DFT results

Within r2SCAN+U, a disordered solid solution of Cr1.5V0.5WO6 in P42/mnm, tetragonal is found to have a mean magnitude of m_s(Cr) inside atomic spheres of 2.41 μ_B and a mean magnitude of m_s(V) inside atomic spheres of 1.49 μ_B. A random alloy of Bi0.5Sc0.5FeO3 in R3c was studied in r2SCAN+U, where its mean magnitude of m_s(Fe) inside atomic spheres equals 3.89 μ_B. A disordered solid solution of Co0.746Pd0.254 in Fm-3m, cubic was studied in r2SCAN, where its mean magnitude of m_s(Co) inside atomic spheres equals 2.04 μ_B and its mean magnitude of m_s(Pd) inside atomic spheres equals 0.28 μ_B. Within r2SCAN, a random alloy of Cu2Hg0.75Fe0.25GeS4 in I-42m is found to have a mean magnitude of m_s(Fe) inside atomic spheres of 3.24 μ_B. A random alloy of LaTi0.625Sc0.375O3 in Pnma was studied in r2SCAN+U, where its mean magnitude of m_s(Ti) inside atomic spheres equals 0.65 μ_B. A disordered solid solution of W0.143Sn0.857S2 in P-3m1, trigonal was studied in r2SCAN+rVV10, where its mean magnitude of m_s(W) inside atomic spheres equals 0.34 μ_B. Within r2SCAN+U, a disordered solid solution of VFeO3 in R-3c, rhombohedral is found to have a mean magnitude of m_s(V) inside atomic spheres of 1.42 μ_B, a mean magnitude of m_s(Fe) inside atomic spheres of 3.87 μ_B and a mean magnitude of m_s(O) inside atomic spheres of 0.08 μ_B. A random alloy of CuW0.5Mo0.5O4 in P-1 was studied in r2SCAN, where its mean magnitude of m_s(Cu) inside atomic spheres equals 0.67 μ_B and its mean magnitude of m_s(O) inside atomic spheres equals 0.05 μ_B. A disordered solid solution of Co0.062Zr0.938O2 in P21/c, monoclinic was studied in r2SCAN, where its mean magnitude of m_s(Co) inside atomic spheres equals 0.79 μ_B. A disordered solid solution of Nb0.375Zr0.625O2 in P21/c, monoclinic was studied in r2SCAN, where its mean magnitude of m_s(Nb) inside atomic spheres equals 0.41 μ_B. Within r2SCAN, a random alloy of Co2MnGe0.25Ga0.75 in Fm-3m is found to have a mean magnitude of m_s(Co) inside atomic spheres of 0.90 μ_B, a mean magnitude of m_s(Mn) inside atomic spheres of 2.99 μ_B, a mean magnitude of m_s(Ga) inside atomic spheres of 0.08 μ_B and a mean magnitude of m_s(Ge) inside atomic spheres of 0.05 μ_B. A disordered solid solution of Mg0.375Ni0.625MoO4 in P2/c, monoclinic was studied in r2SCAN+U, where its mean magnitude of m_s(Ni) inside atomic spheres equals 1.69 μ_B. Within r2SCAN, a random alloy of HfRh0.733Co0.267 in Pm-3m is found to have a mean magnitude of m_s(Rh) inside atomic spheres of 0.08 μ_B and a mean magnitude of m_s(Co) inside atomic spheres of 1.64 μ_B. A disordered solid solution of Ru0.067Y0.933N in Fm-3m, cubic was studied in r2SCAN, where its mean magnitude of m_s(Ru) inside atomic spheres equals 0.55 μ_B. Within r2SCAN+U, a disordered solid solution of Mn0.75Mo0.25O2 in P42/mnm, tetragonal is found to have a mean magnitude of m_s(Mn) inside atomic spheres of 3.00 μ_B, a mean magnitude of m_s(Mo) inside atomic spheres of 0.58 μ_B and a mean magnitude of m_s(O) inside atomic spheres of 0.06 μ_B. Within r2SCAN+U, a disordered solid solution of Ti0.25V0.75O2 in Pmma, orthorhombic (remark: The cell didn't keep the structure that is given, since the atoms of one kind of site moved 0.11 Å together, so its values are those of a distorted form) is found to have a mean magnitude of m_s(V) inside atomic spheres of 0.81 μ_B. Within r2SCAN+U, a disordered solid solution of Zn0.75Ni0.25TiO3 in R-3, rhombohedral is found to have a mean magnitude of m_s(Ni) inside atomic spheres of 1.70 μ_B. A disordered solid solution of GdFe0.25V0.75O3 in Pnma, orthorhombic was studied in r2SCAN+U, where its mean magnitude of m_s(Gd) inside atomic spheres equals 6.85 μ_B, its mean magnitude of m_s(V) inside atomic spheres equals 1.45 μ_B and its mean magnitude of m_s(Fe) inside atomic spheres equals 3.93 μ_B. Within r2SCAN, a disordered solid solution of Cu0.625Mg0.375WO4 in P2/c, monoclinic (remark: The cell didn't keep the structure that is given, since it was strained by 5%, so its values are those of a distorted form) is found to have a mean magnitude of m_s(Cu) inside atomic spheres of 0.69 μ_B. A disordered solid solution of BaSn0.25Nb0.75O3 in Pm-3m, cubic was studied in r2SCAN, where its mean magnitude of m_s(Nb) inside atomic spheres equals 0.11 μ_B. Within r2SCAN+U, a disordered solid solution of Ba3Mn0.5V1.5O8 in R-3m, rhombohedral is found to have a mean magnitude of m_s(Mn) inside atomic spheres of 1.53 μ_B. Within r2SCAN+U, a disordered solid solution of Ba2V0.25Fe0.75O4 in P21/c, monoclinic is found to have a mean magnitude of m_s(Fe) inside atomic spheres of 3.24 μ_B and a mean magnitude of m_s(O) inside atomic spheres of 0.10 μ_B. A disordered solid solution of Ge0.125Ni0.875O in Fm-3m, cubic was studied in r2SCAN+U, where its mean magnitude of m_s(Ni) inside atomic spheres equals 1.65 μ_B. A disordered solid solution of Ca0.5Ni0.5Nb2O6 in Pbcn, orthorhombic was studied in r2SCAN+U, where its mean magnitude of m_s(Ni) inside atomic spheres equals 1.72 μ_B. A disordered solid solution of GdLaCuO4 in I4/mmm, tetragonal was studied in r2SCAN, where its mean magnitude of m_s(Gd) inside atomic spheres equals 6.85 μ_B and its mean magnitude of m_s(Cu) inside atomic spheres equals 0.48 μ_B. Within r2SCAN+U, a random alloy of Mo0.75Ge0.25O2 in P42/mnm is found to have a mean magnitude of m_s(Mo) inside atomic spheres of 1.18 μ_B. Within r2SCAN, a disordered solid solution of ScPt0.75Co0.25Si in Pnma, orthorhombic is found to have a mean magnitude of m_s(Co) inside atomic spheres of 1.01 μ_B. A disordered solid solution of Co0.833Ni2.167V2O8 in Cmce, orthorhombic was studied in r2SCAN+U, where its mean magnitude of m_s(Co) inside atomic spheres equals 2.58 μ_B, its mean magnitude of m_s(Ni) inside atomic spheres equals 1.68 μ_B and its mean magnitude of m_s(V) inside atomic spheres equals 0.05 μ_B. A disordered solid solution of CoRhMnSn in Fm-3m, cubic was studied in r2SCAN, where its mean magnitude of m_s(Co) inside atomic spheres equals 1.35 μ_B, its mean magnitude of m_s(Rh) inside atomic spheres equals 0.29 μ_B and its mean magnitude of m_s(Mn) inside atomic spheres equals 3.70 μ_B. A disordered solid solution of Cu2Zn0.75Fe0.25SiS4 in Pmn21, orthorhombic was studied in r2SCAN, where its mean magnitude of m_s(Fe) inside atomic spheres equals 3.21 μ_B. Within r2SCAN, a disordered solid solution of Fe0.5Mn0.5CoP in Pnma, orthorhombic is found to have a mean magnitude of m_s(Mn) inside atomic spheres of 3.13 μ_B, a mean magnitude of m_s(Fe) inside atomic spheres of 2.30 μ_B, a mean magnitude of m_s(Co) inside atomic spheres of 0.11 μ_B and a mean magnitude of m_s(P) inside atomic spheres of 0.05 μ_B. A random alloy of LaV0.75Rh0.25O3 in P21/c was studied in r2SCAN+U, where its mean magnitude of m_s(V) inside atomic spheres equals 1.48 μ_B.